Q: What does PBEsol give for SnGe$_{9}$ (space group Imm2, #44) (-0.8% axial strain in the [001] direction)?
A: The D(E) averaged from about 0.2 eV below to about 0.2 eV above E$_{F}$ is 0.030 states/eV per atom, the E$_{strained}$ − E$_{unstrained}$ is 0.431 meV/atom and the uniaxial stress σ (positive in tension) is -0.641 GPa.

Task: estimate the PBE result for YGaN$_{2}$ (space group R$\bar{3}$m, #166).
Answer: mass density 6.341 g/cm^3, ⟨d$_{NN}$⟩ 2.276 Å, a-axis length 3.314 Å, lattice parameter c 15.42 Å and mean distance d$_{avg}$ of the 6 nearest atoms from the Y site 2.366 Å